Formula, Symmetry, Method, Result
PuSc₂K₃S₆, C2/m, r²SCAN, electron density-of-states effective mass 20 m_e; effective density of states for electrons at T = 300 K 2.2e+21 per cm³; gap to the next-higher conduction band in the same spin channel 0.11 eV; density of states effective mass of holes 18 m_e; Nv at 300 K 1.9e+21 per cm³; spacing between the uppermost valence band and the next one of like spin 0.00 eV
PuAg₂NaBr₆, R-3, r2SCAN+rVV10, electron density-of-states effective mass 16 m_e; effective density of states for electrons at T = 300 K 1.6e+21 per cm³; gap to the next-higher conduction band in the same spin channel 0.00 eV; energy distance to the bottom of the conduction band of opposite spin 1.53 eV; density of states effective mass of holes 24 m_e; Nv at 300 K 2.9e+21 per cm³
MnMgAs₂O₇, P2₁/c, r2SCAN+U, electron density-of-states effective mass 0.42 m_e; effective density of states for electrons at T = 300 K 6.7e+18 per cm³; gap to the next-higher conduction band in the same spin channel 1.45 eV; hole eff. mass 26 m_e; density of states effective mass of holes 13 m_e; Nv at 300 K 1.2e+21 per cm³
TbKSiS₄, P2₁, r2SCAN+rVV10, electron density-of-states effective mass 2.1 m_e; effective density of states for electrons at T = 300 K 7.7e+19 per cm³; energy separation between the two lowest conduction bands 0.45 eV; hole eff. mass 1.4 m_e; density of states effective mass of holes 4.1 m_e; Nv at 300 K 2.1e+20 per cm³
TcLi₄O₄, P-1, r²SCAN, electron density-of-states effective mass 15 m_e; effective density of states for electrons at T = 300 K 1.5e+21 per cm³; gap to the next-higher conduction band in the same spin channel 0.01 eV; hole eff. mass 49 m_e; density of states effective mass of holes 17 m_e; Nv at 300 K 1.8e+21 per cm³
TcLi₂O₃, C2/c, r²SCAN, electron density-of-states effective mass 15 m_e; effective density of states for electrons at T = 300 K 1.4e+21 per cm³; gap to the next-higher conduction band in the same spin channel 0.00 eV; hole eff. mass 7.9 m_e; density of states effective mass of holes 8.4 m_e; Nv at 300 K 6.1e+20 per cm³
U₃NaK₃S₈, R-3m, r2SCAN+rVV10, electron density-of-states effective mass 6.8 m_e; effective density of states for electrons at T = 300 K 4.4e+20 per cm³; gap to the next-higher conduction band in the same spin channel 0.00 eV; energy distance to the bottom of the conduction band of opposite spin 0.92 eV; hole eff. mass 7.9 m_e; density of states effective mass of holes 8.6 m_e
CdSbSe₂Cl, C2/m, r2SCAN+rVV10, electron density-of-states effective mass 0.37 m_e; effective density of states for electrons at T = 300 K 5.7e+18 per cm³; energy separation between the two lowest conduction bands 0.57 eV; hole eff. mass 0.85 m_e; density of states effective mass of holes 2.1 m_e; Nv at 300 K 7.5e+19 per cm³
Fe₂BaCl₈, C2/c, r2SCAN+U+rVV10, electron density-of-states effective mass 22 m_e; effective density of states for electrons at T = 300 K 2.6e+21 per cm³; gap to the next-higher conduction band in the same spin channel 0.00 eV; hole eff. mass 5.5 m_e; in-plane effective mass of holes 7.0 m_e; density of states effective mass of holes 9.3 m_e
ZnGa3ON3, P1, r²SCAN, electron density-of-states effective mass 0.19 m_e; effective density of states for electrons at T = 300 K 2e+18 per cm³; energy separation between the two lowest conduction bands 1.88 eV; hole eff. mass 1.6 m_e; density of states effective mass of holes 2.5 m_e; Nv at 300 K 9.9e+19 per cm³
ordered K₂Se₀.₈S₀.₂, I4/m, r2SCAN+rVV10, electron density-of-states effective mass 0.34 m_e; effective density of states for electrons at T = 300 K 5e+18 per cm³; energy separation between the two lowest conduction bands 1.10 eV; hole eff. mass 40 m_e; density of states effective mass of holes 39 m_e; Nv at 300 K 6.1e+21 per cm³
GaMgON, Pca2₁, r²SCAN, electron density-of-states effective mass 0.26 m_e; effective density of states for electrons at T = 300 K 3.4e+18 per cm³; energy separation between the two lowest conduction bands 3.31 eV; hole eff. mass 1.6 m_e; density of states effective mass of holes 3.8 m_e; Nv at 300 K 1.8e+20 per cm³